Compound	Symmetry	Theory	Remark	Mixing energy relative to LuPO$_{4}$ and LuSbO$_{4}$ in the P4/nbm structure [meV per atom]
Lu2SbPO8	P-42m	r2SCAN+rVV10	doubtful: the cell and its end members may not have kept one structure	43.68